YCuZnAl2 (space group I4mm) by HSE12s -> D(E) averaged from about 0.2 eV below to about 0.2 eV above EF 0.345 states/eV per atom